First-principles data

AuCu6Ge (P-6m2, no. 187), (10-10) face / DFT-r2SCAN / surface energy: 1.12 J/m2
Ga5As3Te3 (Pmm2, no. 25) / DFT-HSE06 / computed least direct gap: 0.35 eV
NbMg2N3 (P21/c, no. 14) / DFT-r2SCAN / formation energy: -1.23 eV/atom
Zr24W7MoN48 (Cm) / DFT-r2SCAN / formation energy: -1.41 eV/atom
GeSe (Cmcm) / r2SCAN+D4 / formation energy: -0.22 eV/atom; vs lab value: GeSe (Pnma): formation enthalpy = -50.3 kJ/mol (298.15 K)
VRb2O3 (Cmcm, no. 63) / r2SCAN+rVV10 / volume: 16.7 Å³/atom
betaII-lithium orthovanadate / r2SCAN+rVV10 / formation energy: -2.58 eV/atom
Bi3AsTe3 (P21/m, no. 11) / DFT-HSE06 / computed band gap: 0.38 eV